[LDA] VMo3S8 (space group Pmm2): density of states within about 0.4 eV of the Fermi level = 0.245 states/eV per atom